At the rev-vdW-DF2 level, the band of the Hf-O stretch of OH bonded to Hf (one mode per cell) at the reacting site before the step Hf-O-H* + Zr(NMe2)4 → Hf-O-Zr(NMe2)3* + HNMe2 (earlier: HfCl4 binds at O-H and loses Cl as HCl, then H2O replaces the grafted group's Cl with OH, releasing HCl (three times)) on α-cristobalite SiO2(101) with 4.9 single silanols per nm² (1.6 nm² cell) shows a mean length of the bonds involved in the stretch of 1.925 Å. At the r²SCAN level, a Va_N-Ge_Al pair in wurtzite AlN (total spin moment of 0 μB in the +2 charge state and 1 μB in the +1 charge state) (remark: this method missed its lab check) shows a transition level ε(2+/+) measured from the VBM of 2.36 eV and a transition level ε(2+/+) measured down from the CBM of 2.55 eV. According to HSE06 on r²SCAN geometries, an O atom (bonded to 3 In at 2.08 to 2.17 Å) in amorphous In-Ga-Zn oxide (In:Ga:Zn = 3:1:1) (defect-free, quenched sample 5) (remark: such values missed their lab check; a learned potential made the glass) has an electric quadrupole coupling constant C_Q of the O-17 nucleus of 5.28 MHz. According to harmonic transition-state theory on RPBE//rev-vdW-DF2, the reaction HCl* → Cl* + H* on Si-terminated NbSi2(10-12) precovered with 13.7 O per nm² (1.53 nm² cell) (remark: the surface itself rearranges; the layer rearranges into a lower form than its reference; the layer has a lower arrangement that the search missed; counts from the reactant's rearranged layer; the top may be too high, as its layer is in a higher form than the reactant's; may include a further rebuilding of the surface; a lower path, on which other bonds change too, may exist; no saddle, as the path falls straight to the products) has a log10 of the reverse rate constant in s⁻¹ at 300 °C, per site at unit coverages of -6.4. According to r²SCAN+rVV10, the reaction O-InMe2* + O3 → O-InMe(CH2-OOOH)* (oxidant's insertion; following O-H* + InMe3 → O-InMe2* + CH4; the grafted In is bonded to one O and one OH of the surface) on hydroxylated (111) surface of bixbyite-type In₂O₃, bearing 3.4 bridging OH groups per square nanometre (periodic surface cell, 1.78 nm²) has a ΔE_ZPE of the intrinsic activation barrier (adsorbed state → TS) of -0.20 eV, a difference in zero-point energy between the transition state and the separated reactants of -0.13 eV, a ZPE contribution to the adsorption energy of the precursor state before reaction of 0.07 eV and a zero-point vibrational contribution to the energy of reaction, with the separated reactants as the zero of energy and the product as the final state of 0.14 eV. At the harmonic transition-state theory on r²SCAN+rVV10//rev-vdW-DF2 level, the step cyclo[C(CH₃)N(CH₃)SiHN(CH₃)]* → SiHN(C(CH₃)(NCH₃))(CH₃)* on the Ni(111) slab (remark: the same calculation in rev-vdW-DF2 missed its lab check on barriers; a lower path, on which other bonds change too, may exist) shows a log₁₀ of the forward rate constant kf (s⁻¹) at 200 °C of 10.7, a log₁₀ of the forward rate constant kf (s⁻¹) at 300 °C of 11.0, a log₁₀ of the forward rate constant kf (s⁻¹) at 400 °C of 11.3 and a log10 of the reverse rate coefficient in s⁻¹ at 300 °C of 6.3. At the PBE0-D3(BJ)/SMD//B3LYP-D4 level, the aqueous-phase F⁻ attack that cleaves the Si–N bond of the SiN_x model cluster Si(NH₂)₃-NH₂ (1 explicit waters beyond the reactants, c(etchant) = 1 mol/L, associative) (remark: this method missed its lab check; with so few waters the separated reactants lie too high, so the etchant seems too reactive) shows a Gibbs free energy change from the separated reactants to the product complex at 25 °C of -9.1 kJ/mol. At the r²SCAN+rVV10 level, a C atom (in C9H21O3Ti; bonded to H, O and 2 C; one of 3 alike) of the adsorbed product of the step O-H* + Ti(OiPr)4 → O-Ti(OiPr)3* + iPrOH on hydroxylated hexagonal (wurtzite) ZnO(101̄0) with terminal OH at 3.0, bridging OH at 3.0 and H₂O at 3.0 per nm² (0.75 nm⁻² coverage) (remark: the product may have lower forms) shows a length of the C–H bond of 1.10 Å, a length of the C–O bond of 1.43 Å, a d_C-C of 1.52 Å and a vertical distance above the highest heavy atom of the adsorbate-free surface of 2.9 Å. According to binary-encounter-Bethe (BEB) theory on G0W0 levels//ωB97X-D3(BJ), gaseous AlOF (name: fluorooxoaluminium) (remark: not checked against measurements) has a total ionization cross section at an incident electron energy of 12 eV of 0.243 Å², a total ionization cross section at an incident electron energy of 15 eV of 0.945 Å², a total ionization cross section at an incident electron energy of 20 eV of 2.06 Å², a total ionization cross section at an incident electron energy of 30 eV of 3.77 Å², a total ionization cross section at an incident electron energy of 50 eV of 5.31 Å² and a total ionization cross section at an incident electron energy of 70 eV of 5.78 Å². According to HISS, Hf on In's site next to a vacancy of Ga in InGaZnO4 in P2/m (with its cations ordered, on the In site with 6 O neighbours at a mean 2.19 Å, net spin 1 μB at charge +1 and 2 μB at charge 0, in a metastable form at charge +1) (remark: may be a broken-symmetry spin state; one charge is never the lowest (negative U); the carrier's state changes on the way, so the curve is extrapolated; the carrier changes its orbital on the way; from an extrapolated curve; such barriers missed their lab check, and real ones can be far lower) has a classical activation energy for electron capture at charge +1, from the CC diagram of 0.61 eV. According to r²SCAN+rVV10, Hf₀.₂₅Zr₀.₇₅O₂ (Pca2₁) doped with Si at 6.25% of the cation sublattice (σ = 0, single SQS configuration, Zr₂₃Hf₇Si₂O₆₄) (remark: a more distorted form of the stress-free polar phase is lower) has a tr(ε^S)/3 (static, relative) of 27.5, a static relative permittivity εr along the long axis a at constant strain of 20.0, an ε22(0), electronic plus ionic, at fixed strain of 29.6 and an εcc(0) at fixed strain, c being the polar axis of 32.8. At the r²SCAN with HSE06 band edges level, Gd_B in zinc blende BP in F4̄3m, cubic (using elemental reference phases for the atomic chemical potentials) (remark: not converged with the cell's size; the guest's 4f shell is frozen; not checked against measurements) shows an E_form (EF at midgap) of 5.66 eV and an energetically most favorable charge state, Fermi level halfway between VBM and CBM of 0.00 e. At the one-shot HSE06 on r²SCAN+rVV10 orbitals and geometries level, a free-standing (010) film of 6 cation layers cut from antipolar orthorhombic (Pbca) ZrO2 (indexed on a 10.1 × 5.3 × 5.1 Å cell, with 2 × (O replaced by NH) on each face per 51 Å² cell) (remark: not checked against measurements; the bare film is only metastable; sensitive to the arrangement of H) shows a change in ionization potential relative to the bare film (from the bulk VBM, averaged over both surfaces) of -1.20 eV. At the HSE level, Au on Si's site next to C on Si's site in diamond cubic Si in Fd-3m (in its lowest form at each charge) (remark: the spin is unsure) shows a transition level ε(0/-) measured from the VBM of 0.61 eV, a rate of change with pressure of ET − EV for the (0/-1) level of 3 meV/GPa and a pressure coefficient of the (0/-1) transition level relative to the conduction band, as depth below the CBM of -20 meV/GPa. At the r²SCAN+rVV10 level, a parallel bilayer of WSi₂N₄ sliding from AbBcBbA BcCaCcB to AbBcBbA CaAbAaC stacking (P⊥ = 8 GPa, sites bottom → top, anions uppercase) (remark: this method missed its lab check) shows a FK-model width of a shear domain boundary of 4.20 nm. At the ωB97M-V/SMD//B3LYP-D4 level, the cleavage of the In–N bond by aqueous F⁻ in the InCl₂(H₂O)-NHIn(OH)₂(H₂O) cluster model of InN (with 3 extra explicit water molecules and 1 M etchant, route where the new group first attaches to the metal) (remark: this method missed its lab check; includes the metal's uptake of water; the metal may hold too few waters; forms with a further bridge, which can be much lower, were left out) shows an electronic energy of the reactant complex relative to the isolated reactants of -121.2 kJ/mol, an electronic energy of the In–F bond-forming first transition state with respect to the separated reactants of -88.6 kJ/mol, an electronic energy, with respect to the isolated reactants, of the intermediate with the bond unbroken and a new group other than H2O bound to the metal centre of -120.8 kJ/mol, an electronic energy of TS2 (In-N bond cleavage) relative to the separated reactants of -49.0 kJ/mol and an electronic energy of the post-reaction complex with respect to the separated reactants of -124.8 kJ/mol. According to r²SCAN+rVV10, the band of the bend of NH bonded to two Si (mixed with the antisymmetric Si-N stretch of NH bonded to two Si; the lower in wavenumber of 2 such; one mode per cell) at the reacting site after the step Ru(chd)(CO)3 → Ru(chd)(CO)2* + CO (chd = 1,3-cyclohexadiene) on β-phase Si₃N₄ (0001) surface with areal densities of 6.0 NH₂/nm² and 6.0 NH/nm² (supercell cross-section 1.5 nm²) (remark: the product may have lower forms) has a fraction of the band's vibrational character from the assigned motion of 69 %. According to optB86b-vdW on r²SCAN geometries, germanium diffusion by exchange with a vacancy in AlTa₂C in P6₃/mmc, hexagonal (substituting for Al, as a complex with a vacant Al site) (remark: not checked against measurements; activation energies built on it missed their lab check) has a migration barrier within the (001) plane of 0.70 eV and an E_saddle,max (solute hops) − E_min (solute–vacancy pair) of 0.45 eV. According to r²SCAN+rVV10, SnS2 in P-3m1 (1T polytype, in tension along [0001], other stresses relaxed) has a gap between the layers (at 0% tensile strain) of 3.029 Å, a gap between the layers (at 1% tensile strain) of 3.085 Å, a gap between the layers (at 2.5% tensile strain) of 3.169 Å, a gap between the layers (at 5% tensile strain) of 3.313 Å, a gap between the layers (at 7.5% tensile strain) of 3.459 Å and a gap between the layers (at 8.8% tensile strain) of 3.532 Å. According to RPBE ΔSCF on r²SCAN+rVV10 geometries, a surface Ti atom (bonded to 9 Ti, and to 2 Cl and Mo of the adsorbate; level with the adsorbate-free surface's top heavy atom; one of 2 alike) beside the adsorbed product of the step MoCl5 → MoCl4* + Cl* on pristine Ti(0001) (0.84 nm⁻² coverage) (remark: its lab check passed, but had no case like this; the product may have lower forms) has a Ti 2p3/2 binding energy (referenced to the Fermi level, calibrated to one measured line) of 453.66 eV and a Ti 2p3/2 binding energy shift relative to the substrate peak of -0.07 eV. According to HSE, Zn on Ga's site next to interstitial F in wurtzite GaN in P63mc (charge -1, spin 1/2, about Cs symmetry, nucleus: Zn with 3 N at 1.95 to 2.02 Å and 1 F at 1.96 Å, part of the defect, 2.91 Å from the atom with the most spin) (remark: the isotropic part lacks core polarization) has a smallest-magnitude principal value of the ⁶⁷Zn hyperfine tensor of -2.46 MHz, a middle ⁶⁷Zn A-tensor principal value (ordered by magnitude) of -3.06 MHz and a largest-magnitude principal value of the ⁶⁷Zn hyperfine tensor of -3.64 MHz. According to optB88-vdW//rev-vdW-DF2, SiH₃SiHSiH₃ on tetragonal MoSi₂(112), Si-terminated, precovered with C₆H₆ (1.8 nm⁻²) (cell cross-section 1.65 nm^2) (remark: the same calculation in rev-vdW-DF2 missed its lab check on clean surfaces; the clean surface's cell may differ in width) has a change in adsorbate binding energy from the clean surface (positive = weakened, negative = strengthened) of 0.08 eV. According to ωB97M-V//ωB97X-D3(BJ), gaseous WO(OtBu)2 (name: bis(tert-butoxo)oxotungsten) (remark: not checked against measurements) has an adiabatic ionisation potential (AIP) of 6.92 eV. At the r²SCAN level, an In atom (bonded to 6 O at 2.18 to 2.24 Å) in amorphous In-Ga-Zn oxide (In:Ga:Zn = 2:1:3) (defect-free, quenched sample 4) (remark: such values missed their lab check, which had only other elements; a learned potential made the glass; the sign means little, as η is near 1) shows a C_Q (e²qQ/h) of ¹¹⁵In of -131 MHz and an EFG asymmetry parameter η of 0.92. According to PBEsol at r²SCAN's lattice, a Hᵢ-Zn_Cu pair in cuprite Cu₂O (charge 0, C1 but nearly Cs symmetry, local vibrational mode: the 3rd highest of 3, in a phonon gap) (remark: its lab check passed, but had no case like this; the structure may be metastable in r2SCAN; may lie within the host's longitudinal optical band) has a harmonic vibrational wavenumber of 383 cm^-1. According to RPBE//r²SCAN+rVV10, the ligand transfer F* + Zn(C2H5)2 → C2H5* + ZnF(C2H5), which hands C2H5 to a top Al atom (originally bonded to 5 F) on non-crystalline AlF₃ (1.39 nm^2 surface supercell) (remark: r2SCAN+rVV10 missed its lab check on barriers; a lower path may exist; one site of one small amorphous model; the barrier may be largely the molecule's release from another site; the saddle may be that of another motion) has an Ea from the adsorbed state of 0.60 eV, a transition-state energy vs. reactants at infinite separation of 0.88 eV and an ETS − E_products(ads) of 0.03 eV. According to r²SCAN+rVV10//rev-vdW-DF2, the reaction cyclo[C(CHCH3)CHCHCHCH]* + O* → cyclo[C(CHCH2)CHCHCHCH]* + OH* on Rh(100) (remark: the same calculation in rev-vdW-DF2 missed its lab check; a lower path, on which other bonds change too, may exist) has a transition-state energy relative to the separately adsorbed reactants of 1.11 eV. According to HISS, Rh_Hf in ordered Hf₀.₅Zr₀.₅O₂ in Pc, monoclinic (spin state with total moment 1 μB for defect charge -2 and 0 μB for defect charge -3, metastable form of the defect at charge -3) (remark: a lower electronic state was found; such values missed their lab check) has an E_rel (q = -2, from the q = -3 geometry) of 1.39 eV and an E_rel (q = -3, from the q = -2 geometry) of 1.41 eV. At the r²SCAN molecular dynamics level, the O recoil in Si₂N₂O (sinoite-type, c < b < a setting, 2-coordinated by Si, 200-atom cell, T = 0 K, PKA direction ~3° from [100], 18° from the closest bond direction, passing 0.5 Å from the Si atom 1.6 Å ahead, one run, E_PKA = 35.7 eV) shows a time of maximum E_pot of 75.2 fs, a PKA displacement magnitude Δr at maximum E_pot of 3.77 Å, a d_min(N–N) reached in the cell of 2.49 Å, a N–O distance of closest approach in the simulation cell of 1.87 Å, a N–Si distance of closest approach in the simulation cell of 1.40 Å and a d_min(O–O) reached in the cell of 1.34 Å. According to rev-vdW-DF2, Si₂Cl₆* on Ni/Si-terminated NiSi(111) bearing 1.3 pre-adsorbed N,N′-diisopropylacetamidinate (iPr-amd) ligands per nm² (1.54 nm² cell, iPr-amd: N,N'-diisopropylacetamidinate) has a longest Cl-Si bond length in the adsorbate of 2.06 Å and an adsorbate Si–Si bond length of 2.34 Å. According to HSE06 ΔSCF on r²SCAN+rVV10 geometries, an F atom (in F2S; bonded to S; one of 2 alike) of reacted SF4 (split into F2OS (with O from the slab, with no bond to the surface), HF (with H from the slab, with no bond to the surface) and F (on Al)) on am-Al₂O₃ with a surface OH concentration of 7.2 per nm² (0.90 nm⁻² coverage) (remark: not checked against measurements; one small patch, and a learned potential made the glass; the surface is metastable, as it has a lower form; other products may be lower) has a ΔBE F 1s vs. gaseous SF₄ reference averaged over 4 F atoms bonded to S of -1.82 eV. At the LAK on r²SCAN geometries level, an O atom (bonded to 1 Ga and 3 Zn; 3.58 Å from the defect) at an O vacancy (charge +2; the missing O was bonded to 1 Ga and 3 Zn; nearest metals Zn at 2.0 Å, Zn at 2.4 Å, Zn at 2.6 Å, Ga at 2.6 Å and Zn at 3.0 Å) in amorphous Ga-Zn oxide (Ga:Zn = 1:5) (remark: such values missed their lab check; a learned potential made the glass) shows an electric quadrupole coupling constant C_Q of the O-17 nucleus of 3.60 MHz.